We ran r²SCAN on boron replacing beryllium (B_Be) in bromellite (BeO) (q = -1) (remark: such values missed their lab check) and found that its initial-state O 1s core-level shift (CLS) in binding energy vs. pristine bulk, mean over 2 atoms 1.5 Å from the defect centre is -0.27 eV, its initial-state O 1s core-level binding energy shift relative to the pristine crystal for an atom 1.6 Å from the defect center is 0.15 eV, its initial-state O 1s ΔBE referenced to the defect-free host (1 atom, distance to defect center 2.6 Å, algebraic minimum over 2 nonequivalent sites at that distance) is -2.10 eV, its initial-state O 1s core-level binding energy shift relative to the pristine crystal, averaged over 2 atoms at 2.6 Å from the defect center (higher value of 2 inequivalent site types at that distance) is -0.64 eV, its initial-state O 1s core-level binding energy shift relative to the pristine crystal for an atom 2.7 Å from the defect center is -1.01 eV and its initial-state O 1s core-level shift (CLS) in binding energy vs. pristine bulk, mean over 2 atoms 3.6 Å from the defect centre is -0.97 eV.

We ran r²SCAN on the titanium–hydrogen complex (Ti_Mg–Hᵢ) in MgO (q = +1) (remark: such values missed their lab check) and found that its initial-state O 1s core-level shift (CLS) in binding energy vs. pristine bulk, mean over 3 atoms 1.9 Å from the defect centre is 0.94 eV, its initial-state O 1s core-level shift (CLS) in binding energy vs. pristine bulk, mean over 3 atoms 2.6 Å from the defect centre is 0.99 eV and its initial-state O 1s core-level binding energy shift relative to the pristine crystal for an atom 2.8 Å from the defect center is 0.44 eV.

When the carbon–titanium complex (C_O–Ti_Hf) in ordered Hf₀.₅Zr₀.₅O₂ in Pc (ferroelectric orthorhombic phase with alternating (001) planes of Hf and Zr, q = +2, at the O site neighboring 2 Hf at 2.04–2.13 Å and 1 Zr at 2.17 Å) is calculated with r²SCAN (remark: such values missed their lab check), the initial-state O 1s ΔBE referenced to the defect-free host (1 atom, distance to defect center 3.2 Å, algebraic minimum over 2 nonequivalent sites at that distance) is 0.27 eV, the initial-state O 1s core-level binding energy shift relative to the pristine crystal, averaged over 2 atoms at 3.2 Å from the defect center (higher value of 2 inequivalent site types at that distance) is 0.36 eV, the initial-state O 1s core-level binding energy shift relative to the pristine crystal for an atom 3.4 Å from the defect center is 0.36 eV, the initial-state O 1s ΔBE referenced to the defect-free host (1 atom, distance to defect center 3.5 Å, algebraic minimum over 2 nonequivalent sites at that distance) is 0.23 eV, the initial-state ΔEB(O 1s) w.r.t. perfect crystal (one atom at r = 3.5 Å from defect center, higher-valued of 2 site types at this r) is 0.48 eV and the initial-state O 1s core-level binding energy shift relative to the pristine crystal for an atom 5.0 Å from the defect center is 0.47 eV.

We ran r²SCAN on the niobium–strontium complex (Nb_Zr–Sr_Zr) in monoclinic ZrO₂ (q = -1) (remark: such values missed their lab check) and found that its initial-state O 1s core-level binding energy shift relative to the pristine crystal for an atom 4.2 Å from the defect center is -0.43 eV and its initial-state O 1s core-level binding energy shift relative to the pristine crystal for an atom 4.3 Å from the defect center is -0.43 eV.